isolated neutral Nb–Xe atom pair, ΔE = E$_{pair}$ − ΣE_atom, lowest electronic state identified by scalar-relativistic r2SCAN (remark: not checked against measurements) → interaction potential at an internuclear distance of 2.4 Å 0.941 eV, interaction potential at an internuclear distance of 2.6 Å 0.220 eV, interaction potential at an internuclear distance of 2.8 Å -0.051 eV, interaction potential at an internuclear distance of 3 Å -0.127 eV
monoclinic hafnium oxide, Si incorporated on the Hf sublattice, net spin moment: 0 μB for charge 0, 1 μB for charge -1, metastable defect configuration for charge 0 by DD-r2SCAN (remark: the host also self-traps holes; such values missed their lab check) → vertical emission energy for radiative capture of a hole by the defect in charge state -1 2.87 eV
(101)-oriented alpha-cristobalite SiO$_2$ with 4.9 Q3 Si-OH surface sites per nm², band of the antisymmetric deformation of CH3 bonded to O (mixed with the antisymmetric deformation of CH3 bonded to C; 2 modes per cell) at the reacting site after the step O-H* + Hf(MeCp)2Me(OMe) → O-Hf(MeCp)2(OMe)* + CH4, lateral cell size 1.6 nm² by r2SCAN+rVV10 (remark: such values missed their lab check in r2SCAN+rVV10; the product may have lower forms) → intensity-weighted harmonic frequency ΣI_iω_i/ΣI_i 1489 cm⁻¹, vibrational wavenumber in the harmonic approximation with hydrogen exchanged for deuterium 1072 cm⁻¹
the reaction MoBr* → Mo* + Br* on Si-terminated tetragonal MoSi2(112) precovered with 12.1 O per nm², 1.24 nm² cell by optB88-vdW//rev-vdW-DF2 (remark: the same calculation in rev-vdW-DF2 missed its lab check on clean surfaces' barriers; the surface itself rearranges; the layer rearranges into a higher form than its reference, and a lower one may exist; the layer has a lower arrangement that the search missed; may include a further rebuilding of the surface) → E$_a$ from the adsorbed reactant 0.20 eV
θ-CuAl$_2$ with Mg substituted on Al sites at the (101)[010] symmetric tilt grain boundary, Γ = 1/0.92 atoms/nm² by r2SCAN (remark: not checked against measurements; a lower structure of the clean boundary exists) → segregation energy at the most stable site, relative to a substitutional site in bulk CuAl$_2$ (negative = favorable segregation) -0.29 eV
MgO (magnesium oxide) [Fm$\bar{3}$m, #225], under [111] uniaxial tensile stress by r2SCAN → lateral strain ε$_{lat}$ normal to the plane containing the load axis and [1$\bar{1}$0] at 15% longitudinal tensile strain -0.8 %
one Ru atom on free-standing pristine monolayer 1T-HfSe2 by HSE06+rVV10 on r2SCAN+rVV10 geometries (remark: not checked against measurements; assumes that the spin changes freely) → barrier to cross the sheet from its landing position 1.94 eV
O interstitial in amorphous In-Ga-Zn-O (In:Ga:Zn = 3:1:1), at a site where it rests at charge 0 as a peroxide ion, with O bonded to Ga at 1.97 Å, In at 2.19 Å, and O bonded to Zn at 2.01 Å, In at 2.20 Å, Fermi level at the conduction band minimum, against ½O2 by HSE06 (remark: a learned potential made the glass; not checked against measurements, and a related check on crystals missed; a single hole may be bound too weakly; one site in one model; a lower form of another sort isn't counted) → defect formation energy E^f[X^q] for q = -1 1.22 eV
bond cleavage in cyclo[C(CCH)CCHCHCHCH]* yielding cyclo[CCCHCHCHCH]* and CHC* on the Ru(10$\bar{1}$5) slab by optB88-vdW//rev-vdW-DF2 (remark: the same calculation in rev-vdW-DF2 missed its lab check) → E$_a$ from the adsorbed reactant 1.33 eV
a-InGaZnO (In:Ga:Zn = 5:1:6), In atom (bonded to 4 O; to 5 O without the defect; 2.49 Å from the defect) at an O vacancy holding one H (charge +1; as H on metal; the missing O was bonded to 1 In, 1 Ga and 1 Zn; nearest metals Ga at 1.8 Å, Zn at 2.0 Å, In at 2.5 Å, Zn at 3.3 Å and In at 3.8 Å) by r2SCAN (remark: such values missed their lab check, which had only other elements; a learned potential made the glass; the sign means little, as η is near 1) → quadrupole coupling constant C_Q of ¹¹⁵In -254 MHz, η$_Q$ 0.90
H adatom adjacent to a vacant Mo site in suspended monolayer 2H-MoTe$_2$ by HSE06 (remark: the same atoms are lower as another defect; may be a broken-symmetry spin state; such sites, shapes and spins missed their lab check) → total spin magnetisation (q = -2) 1 Bohr magnetons
Sb in place of one Al atom 4.9 Å below the Al/Sc-terminated Al3Sc(111) surface by RPBE on rescaled rev-vdW-DF2 geometries (remark: the same calculation in rev-vdW-DF2 missed its lab check on pure metals) → reaction energy of Sb-for-Al substitution by SbH$_3$ gas, with 3/2 H$_2$(g) and solid Al as by-products -0.49 eV
gas-phase dissociation OtBu → Me2CO + CH3, parent molecule: tert-butoxyl radical by PBE0-D3(BJ)//ωB97X-D3(BJ) (remark: not checked against measurements) → dissociation energy at 0 K 0.19 eV
Zr2Zn [I4/mmm] by r2SCAN (remark: the lattice has imaginary phonons at 295 K in one or more functionals) → lattice parameter along the a axis 3.291 Å, c-axis length 11.302 Å [observed: a = 3.3, c = 11.26 Å (MoSi2 type)]
+2 charged peroxide defect (self-trapped holes) in amorphous indium gallium zinc oxide (In:Ga:Zn = 3:2:1), on atoms within a few Å of an O site at the top of the valence band, originally bonded to Ga at 1.96 Å, Zn at 1.97 Å, Zn at 2.04 Å, In at 2.32 Å by HSE06 (remark: a learned potential made the glass; not checked against measurements, and a related check on crystals missed; a single hole may be bound too weakly; one site in one model) → effective correlation energy U -0.50 eV
gas-phase reaction Ti(OMe)3(OiPr) → Ti(OH)(OMe)3 + propene by ωB97M(2)//PBE0-D3(BJ) (remark: not checked against measurements) → enthalpy change of the reaction at 298 K 74.5 kJ/mol
gaseous Ni(acac)2, name: bis(acetylacetonato)nickel by r2SCAN-D4//ωB97X-D3(BJ) (remark: a ground state's spin is unsure) → singlet–triplet splitting ΔE$_{ST}$ (triplet minus singlet, no ZPE) 0.21 eV
gaseous Ta(OEt)2, name: diethoxotantalum by PBE0-D3(BJ)//ωB97X-D3(BJ) (remark: a ground state's spin is unsure) → electronic energy of the quartet relative to the doublet -0.06 eV
single Mn atom on freestanding pristine monolayer 1T-ZrS$_2$, relaxed adsorption geometry by r2SCAN+rVV10 (remark: this method missed its lab check) → distance from the sheet's mid-plane 2.26 Å
F/NH-terminated β-Si$_3$N$_4$(0001) surface (6.0 F and 6.0 NH per nm²) after replacement of 2.7 N atoms per nm² with 3 F each, reaction N(surface) + 3 HF(g) → 3 F(surface) + NH3(g), lateral cell area of 1.50 nm² by r2SCAN+rVV10 (remark: not checked against measurements; a rebuilt layer, which a real surface needn't reach; this coverage is unstable against its neighbours, or a lower structure was missed) → mean differential reaction energy over the range from zero to this coverage -2.39 eV, mean differential reaction energy over the coverage step from 2.0 per nm² to this coverage -1.55 eV
Cl in place of Mo at the MoSi$_2$(110) (tetragonal) / TaN(0001) (WC-type, Ta-terminated) coincidence interface, interfacial solute density of one atom per 0.71 nm², 4:9 surface cells in coincidence at 0.1°, TaN side strained by 2.8% and 2.5% by RPBE (remark: the same calculation in r2SCAN missed its lab check; an idealized interface, with no sites tried inside the TaN; the conductor would break within itself first) → solute-induced change in the work of separation per solute atom in the Rice-Wang model, solute on the TaN side after fracture (negative = embrittling) -5.26 eV
splitting of a free CCl$_3$Br molecule into neutral CCl$_3$ and Br fragments by CCSD(T)//ωB97X-D3(BJ) (remark: not checked against measurements) → dissociation energy at 0 K 2.26 eV
alpha-calcium fluoride, Zr incorporated on the Ca sublattice by DD-RSH-CAM → PL FWHM (300 K, hole capture, initial charge +1) 0.81 eV
AlN(0001) with three NH$_2$ and one NH$_3$ per four surface Al atoms, reaction N-H* + RuCpEt(CO)2 → N-Ru(C5H5)(CO)2* + C2H6 (RuCpEt(CO)2 = dicarbonyl(cyclopentadienyl)(ethyl)ruthenium), lateral cell area: 1.00 nm² by r2SCAN+rVV10 (remark: the polar slab has an unscreened field) → d$_{TS}$(H–C) of the bond formed in the reaction 1.30 Å, d$_{TS}$(Ru–N) of the bond formed in the reaction 3.61 Å, N–H separation at the saddle point for the bond that breaks 1.70 Å, Ru–C separation at the saddle point for the bond that breaks 2.35 Å, lower bound on the imaginary frequency of the transition state 973 cm⁻¹
the reaction Al(CH3)Cl2* → AlCl2* + CH3* on Co(0001) by r2SCAN+rVV10//rev-vdW-DF2 (remark: the same calculation in rev-vdW-DF2 missed its lab check; no saddle, as the path falls straight to the products; a reactant or product has no intact minimum) → barrier along the proposed path, relative to the gas-phase reactant -1.56 eV
the gas-phase dissociative ionization e⁻ + VO(OH)3 → V(OH)3 + O⁺ + 2 e⁻ by B2GP-PLYP-D3(BJ)//ωB97X-D3(BJ) (remark: not checked against measurements) → reaction threshold energy from thermochemistry at 0 K 20.43 eV
an isolated pair of neutral Lu and Bi atoms, lowest electronic state found, relative to the separate atoms by scalar-relativistic CCSD(T) (remark: not checked against measurements; lacks spin-orbit coupling, which matters here) → interaction potential at an internuclear distance of 1.2 Å 146.1 eV, interaction potential at an internuclear distance of 1.3 Å 97.86 eV, interaction potential at an internuclear distance of 1.4 Å 65.49 eV, interaction potential at an internuclear distance of 1.5 Å 43.77 eV, interaction potential at an internuclear distance of 1.6 Å 29.15 eV, interaction potential at an internuclear distance of 1.8 Å 12.39 eV
Pca2_1 HfO$_2$:(Gd,Si) with 6.25% Gd and 3.12% Si on the cation sublattice and 1.56% charge-compensating V_O on the O sublattice, σ = 0, Hf$_{29}$Gd$_2$SiO$_{63}$ SQS (one configuration), homogeneous P reversal through P4_2/nmc by LDA (remark: the same calculation in r2SCAN+rVV10 missed its lab check; real films switch at far lower fields) → ideal coercive field from the steepest point of the switching energy profile, forward 9.4 MV/cm, intrinsic coercive field for backward switching, from the steepest slope of the energy path 7.5 MV/cm
a free-standing (10-10) film of 6 cation layers cut from wurtzite (P63mc) GaN, 2×1 cell, with 2 H2O taken up on each face per 33 Å² cell by one-shot HSE06 on r2SCAN+rVV10 orbitals and geometries (remark: not checked against measurements; sensitive to the arrangement of H; the k-mesh can miss a band edge) → χ (bulk CBM, two-surface average) 3.82 eV
polar o-Hf$_{0.5}$Zr$_{0.5}$O$_2$ with 6.25% of the cations replaced by Al and 1.56% of the O sites left vacant as compensation, ε = -1% (biaxial), (111) film, Hf$_{15}$Zr$_{15}$Al$_2$O$_{63}$ SQS supercell, uniform P reversal, spacer and polar layers trading places by r2SCAN+rVV10 → mean anion displacement relative to the cations 0.447 Å, effective anion charge averaged over the switching path -1.96 e
TS2 of the aqueous Si(OH)$_3$-NH$_2$ + H2O reaction assisted by H$_3$PO$_4$ (Si–N cleavage, cluster model of SiN_x), 3 further explicit waters, etchant at 1 mol/L, associative path; at this point: H transfer by ωB97M-V/SMD//B3LYP-D4 → Wiberg bond index of the Si–N bond to the leaving group 0.44, partial charge on the central Si from IAO population analysis 1.86 e, IAO partial charge of the leaving nitrogen atom -0.76 e
Er-doped tetragonal (P42/nmc) Hf$_{0.5}$Zr$_{0.5}$O$_2$ with Er on 6.25% of cation sites and compensating vacancies on 1.56% of O sites, 0% biaxial strain relative to the polar phase's (001) plane, lowest-energy orientation for this phase, one Hf$_{15}$Zr$_{15}$Er$_2$O$_{63}$ SQS cell by r2SCAN (remark: the same calculation in r2SCAN+rVV10 missed its lab check; the tetragonal cell is distorted, and is tetragonal only on average; linear only in small fields) → mean static dielectric constant at fixed strain 47.3, out-of-plane static dielectric constant (constant strain, c axis in plane) 63.7, lowest principal static dielectric constant at constant strain 21.2, second-largest principal static permittivity at constant strain 35.8, maximum principal value of the clamped static dielectric tensor (constant strain) 84.9